Task: estimate the a learned potential, harmonic, on a structure that the potential relaxed and DFT didn't result for HfOsGe (Pnma) (element: Ge).
Answer: lowest optical phonon at Γ (negative if imaginary) by a learned potential 63 cm⁻¹, highest phonon at Γ without the LO shift by a learned potential 284 cm⁻¹, lowest phonon among the waves that double the cell (negative if imaginary) by a learned potential 49 cm⁻¹, most imaginary phonon (negative, or 0 if there is none) by a learned potential 0 cm⁻¹, top of the phonon spectrum by a learned potential 284 cm⁻¹ and mean phonon frequency by a learned potential 161 cm⁻¹